Compound, Space group, System, Functional, Remark, Result
amorphous Al2O3 film on amorphous InGaZn4O7, -, O atom (bonded to 3 Al at 1.77 to 1.85 Å; 1.6 Å into the amorphous Al2O3 from the interface) in a stack, PBEsol ΔSCF on HSE06 geometries, atoms' shifts narrowly missed their lab check; one small model of the interface; includes this model's interface dipole, EB − ⟨EB⟩ for O 1s (average taken inside the amorphous InGaZn4O7) 0.17 eV; initial-state O 1s core-level shift with respect to the average line position inside the a-InGaZn4O7 -1.22 eV; final-state contribution to the O 1s core-level shift relative to the mean line inside the amorphous InGaZn4O7 1.39 eV
non-crystalline InGaZnO4 formed by cooling at 270 kelvin per picosecond, -, "O atom (neighbours In at 2.03 Å (which has 5 O), In at 2.04 Å (5 O), In at 2.36 Å (6 O); 3.99 Å from the defect) at an O vacancy (charge 0; the missing O was bonded to 1 In, 1 Ga and 2 Zn; nearest metals In at 1.6 Å, Zn at 1.8 Å, Ga at 2.3 Å, Zn at 2.8 Å and Ga at 3.4 Å)", r2SCAN ΔSCF, not checked against measurements; a learned potential made the glass, O 1s core-level binding energy shift relative to the O average in the defect-free film -1.01 eV
amorphous In-Ga-Zn oxide (In:Ga:Zn = 1:4:1), -, "O atom (neighbours Ga at 1.83 Å (which has 5 O), Ga at 1.90 Å (3 O), Ga at 1.92 Å (5 O); 2.64 Å from the defect) at an O vacancy holding one H (charge -1; as H on metal; the missing O was bonded to 1 In and 2 Ga; nearest metals Ga at 1.4 Å, In at 1.9 Å, Ga at 2.1 Å, In at 3.4 Å and Ga at 3.5 Å)", r2SCAN ΔSCF, "not checked against measurements; a learned potential made the glass; metals trap two of the electrons, and in HSE06 such forms are almost never as stable as charge +1; without the cell's charged background, about 0.2 eV higher per unit of positive charge", O 1s core-level binding energy shift relative to the O average in the defect-free film -0.44 eV
GaAs, -, "oxygen–silicon defect pair (O_As–Si_Ga), charge 0, atom: O with 1 Si at 1.62 Å and 1 Ga at 1.97 Å, part of the defect", r2SCAN ΔSCF, such values missed their lab check; one k-point can split like atoms by about 0.3 eV, O 1s core-level binding energy shift relative to substitutional O on the As site in charge state +1 -0.33 eV; O 1s initial-state CLS vs. O_As (q = +1) -0.91 eV; final-state relaxation contribution to the O 1s BE shift (reference: O on the As sublattice at charge +1) 0.58 eV
bare Si(100) in the p(2×2) buckled-dimer reconstruction, -, "O atom (bonded to C, and to Si of the surface) of intact adsorbed acetone, 0.85 nm⁻² coverage", HSE06 ΔSCF on r2SCAN+rVV10 geometries, not checked against measurements, core-level O 1s binding-energy shift (relative to O bonded to C in gaseous acetone) -1.94 eV
monoclinic HfO2(010) between TiN(001) electrodes with 3.7 more O per nm², -, O atom (bonded to 2 Hf at 1.98 to 2.00 Å and 1 La at 2.21 Å; bonded to the added La; 2.4 Å into the monoclinic HfO2(010) from the electrode's outer plane) at La on Ti's site (0.5 Å outside the electrode's outer plane) in a stack, r2SCAN ΔSCF, atoms' shifts narrowly missed their lab check; one small model of the interface; the shift's zero is unsure by a few tenths of an eV, "BE(O 1s) − mean BE(O 1s in defect-free monoclinic HfO2(010), 3–5.5 Å from the metal) -0.45 eV"
metal-insulator-metal structure with Pt(111) electrodes and an amorphous HfO2 dielectric, -, O atom (bonded to 3 Hf at 2.09 to 2.19 Å and 1 Pt at 2.14 Å; 1.9 Å into the amorphous HfO2 from the electrode's outer plane) in a stack, PBEsol ΔSCF on r2SCAN geometries, "atoms' shifts narrowly missed their lab check; one small model of the interface; the stack has a lower, rebuilt form; the shift's zero is unsure by a few tenths of an eV", "O 1s binding energy shift relative to the average in amorphous HfO2 at 3 to 5.5 Å from the metal 0.16 eV; O 1s BE shift excluding final-state screening, referenced to the mean line of the amorphous HfO2 region 3 to 5.5 Å from the metal 0.93 eV; final-state (relaxation) component of the O 1s chemical shift referenced to the mean peak position in amorphous HfO2 at 3 to 5.5 Å from the metal -0.77 eV"
Al2O3/In-terminated InP(001), -, O atom (bonded to 3 Al at 1.75 to 1.92 Å; 2.4 Å into the amorphous Al2O3 from the interface) in a stack, r2SCAN ΔSCF on HSE06 geometries, atoms' shifts narrowly missed their lab check; one small model of the interface, EB − ⟨EB⟩ for O 1s (average taken inside the amorphous Al2O3) -0.20 eV
amorphous In-Ga-Zn-O (In:Ga:Zn = 1:3:2), -, "O atom (neighbours Ga at 1.81 Å (which has 4 O), Zn at 1.93 Å (4 O), In at 2.09 Å (5 O)), quenched structure 4, no defects", r2SCAN ΔSCF, not checked against measurements; a learned potential made the glass, O 1s core-level binding energy shift relative to the O average in the defect-free film -0.23 eV
monoclinic HfO2, "P2_1/c, No. 14", "oxygen divacancy (V_O–V_O), charge -2, on the O site with 4 Hf at 2.14 to 2.25 Å, atom: O with 3 Hf at 2.00 to 2.33 Å, 4.0 Å from the defect", HSE06 ΔSCF on r2SCAN geometries, such values missed their lab check; the ground state's spin is unsure, O 1s XPS chemical shift vs. the equivalent site in the defect-free crystal -0.72 eV; ΔEB(O 1s) relative to the perfect-crystal O site average -0.98 eV
HfZrO4, "Pc, No. 7", "aluminum–aluminum defect pair (Al_Hf–Al_Zr), polar orthorhombic phase, Hf and Zr in alternate (001) planes, charge -2, atom: O with 1 Al at 1.88 Å, 1 Zr at 2.03 Å and 1 Hf at 2.15 Å, 1.9 Å from the defect", r2SCAN ΔSCF, such values missed their lab check, "O 1s XPS chemical shift vs. the equivalent site in the defect-free crystal -1.04 eV; ΔEB(O 1s) relative to the perfect-crystal O site average -0.83 eV; O 1s BE shift due to initial-state effects, relative to the same lattice site in the pristine bulk -1.17 eV; final-state relaxation contribution to the O 1s BE shift from the perfect-lattice value at the same site 0.13 eV"
α-cristobalite SiO2(101) surface with 4.9 single silanol groups per nm², -, "O atom (in H5HfO3Si; bonded to H and Hf; accepting an H bond from O; one of 2 alike) of the adsorbed product of the step Hf-O-H* + SiH3(NiPr2) → Hf-O-SiH3* + HNiPr2 (earlier: HfCl4 binds at O-H and loses Cl as HCl, then H2O replaces the grafted group's Cl with OH, releasing HCl (three times)), 0.61 nm⁻² coverage", HSE06 ΔSCF on r2SCAN+rVV10 geometries, not checked against measurements; the product may have lower forms, shift in O 1s core ionisation energy relative to oxygen attached to 2 H in H2O gas -2.23 eV
amorphous In-Ga-Zn-O (In:Ga:Zn = 10:1:1), -, "O atom (neighbours In at 2.12 Å (which has 5 O), In at 2.14 Å (5 O), In at 2.20 Å (5 O), Zn at 2.32 Å (5 O)), quenched structure 1, no defects", LAK ΔSCF on r2SCAN geometries, not checked against measurements; a learned potential made the glass, O 1s core-level binding energy shift relative to the O average in the defect-free film 0.23 eV
amorphous ternary oxide containing indium and zinc in a mole ratio of 5 to 1, -, "O atom (of a hydroxyl; neighbours In at 2.13 Å (which has 6 O), In at 2.42 Å (5 O), In at 2.50 Å (6 O), In at 2.62 Å (5 O); H at 1.014 Å; 1.01 Å from the defect) at interstitial H (charge -1; as a hydroxyl; nearest metals In at 2.5 Å, In at 2.6 Å, In at 2.6 Å, In at 2.7 Å and In at 3.0 Å)", r2SCAN ΔSCF, "a learned potential made the glass; it may ionize in a larger cell; metals trap two of the electrons, and in HSE06 such forms are almost never as stable as charge +1; includes a lasting rearrangement of the glass; without the cell's charged background, about 0.2 eV higher per unit of positive charge", O 1s core-level binding energy shift relative to the O average in the defect-free film 0.44 eV
SiO2/Si0.75Ge0.25(001) strained to Si, -, O atom (bonded to 2 Si at 1.61 Å with an angle of 157°; 3.5 Å from the defect's centre; 2.2 Å into the amorphous SiO2 from the interface) at a Si dangling bond (backed by three Si) with As in place of the Si (charge 0; 0.6 Å into the Si0.75Ge0.25 from the interface) in a stack, PBEsol ΔSCF on HSE06 geometries, atoms' shifts narrowly missed their lab check; one small model of the interface; the alloy is an ordered stand-in, "O 1s binding energy shift relative to the average inside the defect-free amorphous SiO2 -0.14 eV; initial-state component of the O 1s binding-energy shift, referenced to the average peak position inside the pristine a-SiO2 0.12 eV; final-state relaxation component of the oxygen 1s photoemission shift from the average line inside the amorphous SiO2 before the defect is introduced -0.26 eV"
SiO2 on Si(001) under 1.5% biaxial tension, -, O atom (bonded to 2 Si at 1.65 to 1.66 Å with an angle of 142°; 0.3 Å into the Si from the interface) in a stack, HSE06 ΔSCF, atoms' shifts narrowly missed their lab check; one small model of the interface; includes this model's interface dipole, EB − ⟨EB⟩ for O 1s (average taken inside the amorphous SiO2) -1.37 eV